(111)-oriented aluminum with 29.0 × 10¹⁴ fluorine atoms/cm² added to its bare surface, recoil ejection of F from the surface, 10.41 eV F recoil perpendicular to and away from the surface, outermost site, 2 F–Al surface bonds, cell area 0.83 nm², 0 K, one run by r2SCAN molecular dynamics (remark: the fragment may still share charge with the slab where its flight was stopped) → peak restoring force on F 4.28 eV/Å, height of the F atom above its initial position when the force peaks 0.80 angstrom, trajectory angle to the surface normal upon detachment of the fluorine 9 °, E∥ of F as it clears the surface 0.05 eV, kinetic energy Ek of the slab as the fluorine atom comes free of the surface 1.03 eV, greatest atomic displacement in the substrate at the instant the recoiling F escapes 0.69 angstrom
rearranged form of amorphous InGaZnO4 with OH, then modified (added HF: 0.9 per nm²), recoil ejection of F from the surface, kick along the outward normal to the F atom, which has 1 F-Ga bond to the surface and lies 0.22 Å below the highest atom, 1.16 nm² cell at 0 K, one trajectory after a recoil of 5.699 eV by r2SCAN molecular dynamics (remark: the fragment may still share charge with the slab where its flight was stopped; a learned potential made the glass) → peak restoring force on F 2.37 eV/Å, height of the F atom above its initial position when the force peaks 0.63 angstrom, trajectory angle to the surface normal upon detachment of the fluorine 7 °, E∥ of F as it clears the surface 0.02 eV, kinetic energy Ek of the slab as the fluorine atom comes free of the surface 0.35 eV, greatest atomic displacement in the substrate at the instant the recoiling F escapes 0.80 angstrom